First-principles data

With GFN1-xTB (tight binding), we obtain for Ge (Cmcm) a DOS near E_F (about ±0.4 eV) of 0.092 states/eV per atom and a highest phonon frequency at q = 0 for the cell used in the calculation of 232.6 cm^-1.
With optB86b-vdW, we obtain for LaAl3 (R-3m) a DOS near E_F (about ±0.4 eV) of 0.569 states/eV per atom and an energy difference ΔE with respect to the P63/mmc phase of 56.12 meV atom⁻¹.
With r2SCAN+rVV10, we obtain for Ta8Ge3C (P422) a DOS near E_F (about ±0.4 eV) of 0.468 states/eV per atom.
Calculations on Ni4Sr3BaSi4 (I4mm) (external pressure of 3 GPa) with vdW-DF-cx yield a DOS near E_F (about ±0.4 eV) of 0.706 states/eV per atom.